Simulation summary

## Zr2HfS4Se2 [Cm]
MVS results
hole effective mass m_h* harmonically averaged over directions: 0.532 m0

## Pb5ZnSe6 [C2/m]
DFT (PBEsol) results
remark: doubtful
hole effective mass m_h* harmonically averaged over directions: 0.234 m0

## Ba2BiAsO6 [Fm-3m]
DFT (r2SCAN) results
hole effective mass m_h* harmonically averaged over directions: 0.721 m0
G_Hill: 71.41 GPa
VRH Young's modulus: 183.6 GPa
ν_VRH: 0.285
polycrystalline P-wave velocity: 5.631 km s⁻¹

## Sc3Y2Ga2N7 [R3m], +2.4% biaxial strain in the (0001) plane
DFT (r2SCAN) results
hole effective mass m_h* harmonically averaged over directions: 0.539 m0
energy relative to the unstrained structure: 17.87 meV per atom
avg. in-plane stress (+ = tension): 9.951 GPa

## hexachlorobenzene (perchlorobenzene), +1% biaxial strain in the (100) plane, other dimensions held
r²SCAN+D3(BJ) results
hole effective mass m_h* harmonically averaged over directions: 3.180 m0
energy relative to the unstrained structure: 0.219 meV per atom
avg. in-plane stress (+ = tension): 0.200 GPa

## Hg2Zn5S7 [R3m]
r²SCAN+rVV10 results
hole effective mass m_h* harmonically averaged over directions: 0.471 m0

## GaSeS [P1]
rMGGAC results
hole effective mass m_h* harmonically averaged over directions: 1.534 m0

## Na2Mo2O7 [P-1]
DFT (PBEsol) results
remark: doubtful
hole effective mass m_h* harmonically averaged over directions: 4.281 m0

## Al2SSe2 [I4_1md], at 1 GPa
DFT (PBEsol) results
hole effective mass m_h* harmonically averaged over directions: 0.453 m0

## Ga7AlSe8 [P3m1]
DFT (LDA) results
hole effective mass m_h* harmonically averaged over directions: 0.252 m0

## GaSbO4 [C2/m]
OFR2 results
remark: doubtful
hole effective mass m_h* harmonically averaged over directions: 6.207 m0

## C10H8Cl2CuI2N2 [P-1], +1% uniaxial strain along [100]
DFT (r2SCAN) results
hole effective mass m_h* harmonically averaged over directions: 1.958 m0
max. atomic spin moment m_s: 0.596 μ_B